Simulation summary

Q: What does PBEsol give for the Si_B-C_B complex in h-boron nitride (at the measured lattice, charge 0, C1 symmetry, atom: the defect's C, with 3 N as neighbours)?
A: The largest wavenumber from the one-atom partial Hessian (rest of the lattice frozen) is 1262 1/cm.